First-principles data

At the r²SCAN level, ZrRuRhGa (F-43m) shows a Ru–Ga nearest-neighbor distance of 2.71 Å, a Zr–Rh nearest-neighbor distance of 2.71 Å and a Zr–Ru nearest-neighbor distance of 2.71 Å.

At the r²SCAN level, WFeNi$_{2}$ (I-4m2) shows a Fe–Ni nearest-neighbor distance of 2.55 Å, a W–Fe nearest-neighbor distance of 2.55 Å and a W–Ni nearest-neighbor distance of 2.55 Å.

According to r²SCAN+rVV10, Ca$_{3}$PbSe$_{4}$ (Cmmm) has a Ca–Se nearest-neighbor distance of 2.94 Å and a Pb–Se nearest-neighbor distance of 3.04 Å.

According to r²SCAN+rVV10, Rb2TaBr6 (Fm-3m) has a Ta–Br nearest-neighbor distance of 2.57 Å and a Rb–Br nearest-neighbor distance of 3.71 Å.

According to r²SCAN, Ta$_{2}$Cr$_{4}$Al$_{3}$C$_{3}$ (C2/c) has a Cr–C nearest-neighbor distance of 1.96 Å, a Ta–C nearest-neighbor distance of 2.20 Å and a shortest Al–Al bond length of 2.56 Å.

According to r²SCAN, LiZrNiGa (F-43m) has a Li–Ga nearest-neighbor distance of 2.63 Å, a Li–Zr nearest-neighbor distance of 2.63 Å and a Zr–Ni nearest-neighbor distance of 2.63 Å.

According to r²SCAN+U, Ra$_{2}$GdNpO$_{6}$ (Fm-3m) has a Np–O nearest-neighbor distance of 2.15 Å, a Gd–O nearest-neighbor distance of 2.28 Å and a Ra–O nearest-neighbor distance of 3.13 Å.

According to r²SCAN, LiCa$_{3}$PtO$_{6}$ (R-3c) has a Pt–O nearest-neighbor distance of 1.98 Å, a Li–O nearest-neighbor distance of 2.22 Å and a Ca–O nearest-neighbor distance of 2.31 Å.

According to r²SCAN+rVV10, K$_{2}$BaBiH (P4/mmm) has a K–H nearest-neighbor distance of 2.63 Å, a Ba–H nearest-neighbor distance of 2.86 Å and a Ba–Bi nearest-neighbor distance of 3.72 Å.

At the r²SCAN level, K$_{2}$TlLaF$_{8}$ (P2/m) shows a Tl–F nearest-neighbor distance of 2.27 Å, a La–F nearest-neighbor distance of 2.40 Å and a K–F nearest-neighbor distance of 2.63 Å.

According to r²SCAN+rVV10, Cs2FeTiS4 (Fddd) has a Ti–S nearest-neighbor distance of 2.28 Å, a Fe–S nearest-neighbor distance of 2.30 Å and a Cs–S nearest-neighbor distance of 3.59 Å.

At the r²SCAN level, Ti8C4N3 (C2/m) shows a Ti–C nearest-neighbor distance of 2.07 Å and a Ti–N nearest-neighbor distance of 2.12 Å.

According to r²SCAN, RbNiU$_{2}$S$_{4}$ (Cmcm) has a Ni–S nearest-neighbor distance of 2.26 Å, a U–S nearest-neighbor distance of 2.67 Å and a Rb–S nearest-neighbor distance of 3.22 Å.

At the r²SCAN level, CaLa$_{3}$Rh$_{8}$ (R3m) shows a shortest Rh–Rh bond length of 2.68 Å, a La–Rh nearest-neighbor distance of 3.10 Å and a Ca–Rh nearest-neighbor distance of 3.14 Å.

According to r²SCAN, HfTiCoCu (F-43m) has a Hf–Co nearest-neighbor distance of 2.70 Å, a Ti–Co nearest-neighbor distance of 2.70 Å and a Ti–Cu nearest-neighbor distance of 2.70 Å.

According to r²SCAN, Mn$_{4}$Rh$_{4}$Pt$_{5}$ (I4/m) has a Mn–Pt nearest-neighbor distance of 2.67 Å and a shortest Rh–Rh bond length of 2.68 Å.

According to r²SCAN, Cs$_{2}$U$_{3}$RuO$_{12}$ (R-3m) has a Ru–O nearest-neighbor distance of 1.97 Å, a U–O nearest-neighbor distance of 2.01 Å and a Cs–O nearest-neighbor distance of 3.35 Å.

At the r²SCAN+U level, RbPuF$_{4}$ (Pnma) shows a Pu–F nearest-neighbor distance of 2.29 Å and a Rb–F nearest-neighbor distance of 2.71 Å.

According to r²SCAN, P-phase NaNbO$_{3}$ has a Nb–O nearest-neighbor distance of 1.88 Å and a Na–O nearest-neighbor distance of 2.34 Å.

According to r²SCAN, Sr$_{8}$Au$_{2}$Zn (C2/m) has a Sr–Au nearest-neighbor distance of 3.21 Å and a Sr–Zn nearest-neighbor distance of 3.32 Å.

At the r²SCAN level, La$_{2}$Rh$_{3}$IrGa$_{4}$ (P-4m2) shows an Ir–Ga nearest-neighbor distance of 2.50 Å, a Rh–Ga nearest-neighbor distance of 2.50 Å and a La–Rh nearest-neighbor distance of 3.23 Å.

At the r²SCAN+rVV10 level, C$_{12}$H$_{11}$Fe$_{2}$NO$_{8}$S$_{2}$ (P-1) shows a H–C nearest-neighbor distance of 1.09 Å, a C–O nearest-neighbor distance of 1.15 Å, a N–C nearest-neighbor distance of 1.41 Å, a Fe–C nearest-neighbor distance of 1.76 Å and a C–S nearest-neighbor distance of 1.88 Å.

According to r²SCAN, Ca$_{6}$Si$_{2}$O (P2$_{1}$/c) has a Ca–O nearest-neighbor distance of 2.40 Å and a Ca–Si nearest-neighbor distance of 3.00 Å.

At the r²SCAN level, Ca3Ag2Sn3 (Cmcm) shows an Ag–Sn nearest-neighbor distance of 2.76 Å, a Ca–Ag nearest-neighbor distance of 3.29 Å and a Ca–Sn nearest-neighbor distance of 3.30 Å.